Computed values

formula	symmetry	functional	remark	spin-summed Fermi surface area [Å⁻²]	average Fermi velocity [×10⁵ m/s]	g(EF), electronic density of states per atom at the Fermi level [states/(eV atom)]
D022 VNi3	-	r2SCAN + SOC	not checked against measurements	25.3	3.73	0.534
TiB	Pnma	LAK	not checked against measurements	29.0	4.49	0.433
B2 NiAl	Pm-3m	TASK	not checked against measurements	41.7	8.38	0.370
CaCu5-type SrCu5	-	LAK	not checked against measurements	29.0	7.39	0.495
Pd5ZnP	P4/mmm	TASK	not checked against measurements	19.9	7.38	0.260
MgCuSn	F-43m	TASK	not checked against measurements	28.5	11.5	0.315
Pt7Cu	Fm-3m	r2SCAN + SOC	not checked against measurements	51.9	4.66	1.20
γ-CuBe	-	RPBE	not checked against measurements	46.6	11.5	0.253
D8m W5Si3	-	DFT-r2SCAN	not checked against measurements	19.5	4.32	0.449
WAlB	Cmcm	DFT-PBEsol	not checked against measurements	14.0	5.55	0.194
δ-HfN	-	DFT-HSE06	not checked against measurements	46.2	13.1	0.266
Heusler MgNi2In	-	DFT-r2SCAN	not checked against measurements	40.4	6.76	0.558
B2 NiBe	-	LAK	not checked against measurements; the lattice has imaginary phonons at 295 K in one or more functionals	35.4	6.92	0.482
TiAl3-type HfGa3	-	DFT-r2SCAN	not checked against measurements	20.3	9.46	0.237
B2 LuPd	-	r2SCAN + SOC	not checked against measurements	36.0	8.62	0.528
PdAl	P213	DFT-r2SCAN	not checked against measurements	16.6	6.70	0.246
YRh2Si2	I4/mmm	LAK	not checked against measurements	19.3	6.15	0.435
B2 AuCd	-	DFT-PBEsol	not checked against measurements; the lattice has imaginary phonons at 295 K in one or more functionals	33.5	15.3	0.249
hexagonal TaSi2	-	LAK	not checked against measurements	15.6	5.60	0.297
α-Mg	-	LAK	not checked against measurements	27.6	11.7	0.360
half-Heusler MgPdSb	F-43m	RPBE	not checked against measurements	25.6	8.42	0.439
body-centered tetragonal In	-	LAK	not checked against measurements	41.8	17.5	0.397
Cu2Al3	P-3m1	DFT-PBEsol	not checked against measurements	23.2	10.2	0.230
OsAl	Pm-3m	DFT-HSE06	not checked against measurements	54.4	9.38	0.557